Simulation summary

ZnO by RPA -> energy of the magnesium compound's zinc blende above its rock salt by the RPA 306 meV per formula unit, energy of the host's rock salt above its zinc blende by the RPA 158 meV per formula unit